{"compound": "melt-quenched amorphous InGaZnO4 (quench rate 3 K/ps)", "system": "Ga atom (bonded to 5 O; 3.80 Å from the defect) at an O vacancy holding two H (charge 0; as two H on metals; the missing O was bonded to 1 In, 1 Ga and 2 Zn; nearest metals Ga at 1.9 Å, Zn at 2.2 Å, In at 2.4 Å, Zn at 2.5 Å and Ga at 3.5 Å)", "method": "DFT (r2SCAN)", "remark": "not checked against measurements; a learned potential made the glass; with the core hole its sign may differ", "initial-state Ga 1s core-level binding energy shift relative to the Ga average in the defect-free film [eV]": -0.39, "Ga 1s binding energy shift in the initial-state approximation, relative to the same atom without the defect [eV]": -0.01}
{"compound": "Ga2O3 in the amorphous phase", "system": "Ga atom (bonded to 4 O and 1 H; to 5 O without the defect; 1.64 Å from the defect) at an O vacancy holding one H (charge -1; as H on metal; the missing O was bonded to 3 Ga; nearest metals Ga at 1.6 Å, Ga at 1.9 Å, Ga at 2.4 Å, Ga at 3.2 Å and Ga at 3.5 Å)", "method": "DFT (r2SCAN)", "remark": "not checked against measurements; a learned potential made the glass; metals trap two of the electrons, and in HSE06 such forms are almost never as stable as charge +1; without the cell's charged background, about 0.2 eV higher per unit of positive charge; with the core hole its sign may differ", "initial-state Ga 1s core-level binding energy shift relative to the Ga average in the defect-free film [eV]": -0.20, "Ga 1s binding energy shift in the initial-state approximation, relative to the same atom without the defect [eV]": 0.27}